Simulation summary

Ca2IrO3 in Immm / PBEsol / bulk modulus: 130 GPa